Simulation summary

bixbyite In2O3 [Ia-3], palladium-on-indium substitution, charge 0, spin 1/2, on the In site with 6 O at a mean 2.18 Å, about Ci symmetry, nucleus: In with 6 O at 2.14 to 2.24 Å, 3.35 Å from the atom with the most spin, mean of 2 alike, the higher in axial coupling's size of 2 such by r²SCAN on HSE06 geometries (remark: the sign means little, as η is near 1) -> CQ(¹¹⁵In) -71.1 MHz